gaseous MnS⁻, septet, anion of: manganese monosulfide; B2GP-PLYP-D3(BJ)//ωB97X-D3(BJ) (remark: the quintet is spin-contaminated, so the true gap may differ much; a ground state's spin is unsure); spin-state electronic energy gap (quintet minus septet): 0.22 eV
gaseous MnF, name: manganese monofluoride; ωB97M-V//ωB97X-D3(BJ) (remark: the quintet is spin-contaminated, so the true gap may differ much); spin-state electronic energy gap (quintet minus septet): 0.23 eV